Task: estimate the PBEsol result for Cu3NbS3Se (space group R3m).
Answer: bulk modulus 45 GPa

Q: What does r²SCAN give for tetragonal Al2Ru (space group P4/mmm, #123)?
A: The bulk modulus is 174 GPa.

Task: estimate the PET-OMAD-S (machine-learned potential) result for monoclinic ScAsO4 (space group P21/c, #14).
Answer: bulk modulus 189 GPa

Task: estimate the PBEsol result for triclinic GaPS2Se2 (space group P1, #1).
Answer: bulk modulus 23 GPa